With PBEsol on HSE06 geometries, we obtain for Sr on Hf's site next to a vacancy of O in monoclinic HfO2 (P21/c) (charge -1, spin 1/2, on the O site with 3 Hf at a mean 2.08 Å, about C1 symmetry, nucleus: Sr with 6 O at 2.27 to 2.54 Å, part of the defect, 3.74 Å from the atom with the most spin) a ⁸⁷Sr quadrupolar coupling constant CQ of 95.8 MHz and a net unpaired spin inside the atomic Voronoi polyhedron of 0.155 electrons.